MgHfNi (P-62m)
functional: DFT-HSE06
volume: 16.9 Å³ per atom

Mg4Pt4ZnIn3 (P-43m)
functional: HISS
calculated band gap: 0.00 eV